molybdenum diarsenide (C2/m), Ta dopant on a Mo site (Ta_Mo), doped with 25% tantalum; PBE; density of states within about 0.4 eV of the Fermi level 0.423 states/eV per atom
SnSi2Ge3 (P3m1), neutral antisite Sn on the Si sublattice (Sn_Si) (site 2 of 2), periodic cell with 24 atoms; PBE; density of states within about 0.4 eV of the Fermi level 0.076 states/eV per atom